Computed values

gas-phase ligand-exchange reaction Ga(CH3)3 + BBr3 → Ga(CH3)2Br + BBr2CH3 | ωB97M-V//ωB97X-D3(BJ) (remark: not checked against measurements) | enthalpy of activation at 298 K (singlet pathway, from separated reactants) 17.0 kJ mol⁻¹